DFT results

Crystal; System; Functional; Remark; Lower limit of log10 of the uptake-rate ratio Cu(111)/SiO2 at 150 °C; Lower limit of log10 of the uptake-rate ratio Cu(111)/SiO2 at 250 °C; Lower limit of log10 of the uptake-rate ratio Cu(111)/SiO2 at 350 °C; Upper limit of log10(R_Cu(111)/R_SiO2) for uptake at 150 °C; Upper limit of log10(R_Cu(111)/R_SiO2) for uptake at 250 °C; Upper limit of log10(R_Cu(111)/R_SiO2) for uptake at 350 °C
clean Cu(111) compared with amorphous SiO2 with an OH density of 4.1 nm⁻²; initial uptake of Mo(CO)6 with no inhibitor, P_prec = 10 Pa; transition-state theory on rev-vdW-DF2//r2SCAN+rVV10 (no better than guessing on published processes); "this method missed its lab check on sticking probabilities; first steps on ideal surfaces, not a film's selectivity; one patch of a glass that a learned potential made; the limits are for a further step that takes 1 s or no time; the slab has a lower form; this approach missed its lab check on selectivity; uptake on Cu(111) may be too high"; 7.3; 3.5; 0.9; 11.6; 10.3; 9.3